Calculated properties

GeSSe [Pc]
functional: r2SCAN0
remark: doubtful: it includes the strain energy of another functional's geometry
energy relative to the I212121 ordering: 0.328 meV/atom